DFT-PBEsol gives a neutral native oxygen interstitial in cupric sulfate (P-42c) (relative to the pure elements, supercell of 24 atoms) (remark: doubtful) a defect formation energy of 0.84 eV.
r²SCAN+rVV10 predicts that a neutral manganese antisite on the palladium site (site 1 of 5) in WMnPd$_{14}$ (P4/mmm) (relative to the pure elements, supercell of 32 atoms) has a defect formation energy of -1.44 eV.
PET-OMAD-S (machine-learned potential) predicts that a neutral antimony antisite on the zinc site (site 1 of 2) in Zn$_{3}$GeSb$_{4}$ (I-42m) (relative to the pure elements, supercell of 32 atoms) has a defect formation energy of -0.29 eV.
TM predicts that a neutral manganese vacancy in Hf$_{3}$MnIr$_{2}$ (P4/mmm) (relative to the pure elements, supercell of 24 atoms) (remark: doubtful: it includes the strain energy of another functional's geometry) has a defect formation energy of 1.79 eV.
PET-OMat-S (machine-learned potential) gives a neutral tellurium vacancy (site 2 of 2) in CdZnSeTe (I2$_{1}$2$_{1}$2$_{1}$) (relative to the pure elements, supercell of 32 atoms) a defect formation energy of 2.44 eV.
PET-MAD-S 1.6 (machine-learned potential) predicts that a neutral indium vacancy (next to 4 In, 7 Mg and 1 Zn) in Mg$_{4}$ZnIn$_{5}$ (P-1) (relative to the pure elements, supercell of 30 atoms) has a defect formation energy of 0.69 eV.
r²SCAN+D3(BJ)-ATM predicts that a neutral Zr vacancy (site 2 of 2) in Hf2Zr2MoC5 (R3m) (30-atom cell, from the pure elements) has a defect formation energy of 9.54 eV.
hybrid DFT (HSE06) predicts that a neutral silicon vacancy (8-fold site) in BaPd$_{6}$Si$_{4}$ (P-6m2) (relative to the pure elements, supercell of 33 atoms) (remark: doubtful: it includes the strain energy of another functional's geometry) has a defect formation energy of 0.89 eV.
PET-OMat-S (machine-learned potential) gives a neutral N interstitial in Ca5InSi2 (Fmmm) (32-atom cell, from the pure elements) a defect formation energy of -1.07 eV.
AM05 predicts that a neutral iodine vacancy (site 2 of 2) in InGeI$_{3}$ (Cmcm) (relative to the pure elements, supercell of 30 atoms) (remark: doubtful: it includes the strain energy of another functional's geometry) has a defect formation energy of 2.04 eV.
DFT (r2SCAN) gives a neutral tungsten vacancy in WMo$_{5}$N$_{3}$ (P3m1) (relative to the pure elements, supercell of 36 atoms) a defect formation energy of 1.76 eV.
DFT (r2SCAN) predicts that a neutral Mg vacancy (site 2 of 2) in Mg3Au12In (P4/mmm) (32-atom cell, from the pure elements) has a defect formation energy of 1.77 eV.
DFT (r2SCAN) predicts that a neutral rhodium vacancy in Mg$_{2}$Rh (I4/mmm) (Mg-rich environment, 27 atoms per supercell) has a defect formation energy of 0.49 eV.
DFT (r2SCAN) gives a neutral carbon vacancy (next to 1 Mo and 3 Si) in MoSi$_{7}$C$_{8}$ (I-4m2) (relative to the pure elements, supercell of 32 atoms) a defect formation energy of 1.72 eV.
hybrid DFT (HSE06) predicts that a neutral cadmium vacancy (site 3 of 4) in Cd$_{4}$Zn$_{2}$S$_{3}$Te$_{3}$ (P1) (relative to the pure elements, supercell of 24 atoms) (remark: doubtful: it includes the strain energy of another functional's geometry) has a defect formation energy of 3.66 eV.
mBEEF gives a neutral O vacancy in AmO2 (Fm-3m) (24-atom cell, Am-rich) (remark: doubtful: it includes the strain energy of another functional's geometry) a defect formation energy of -2.30 eV.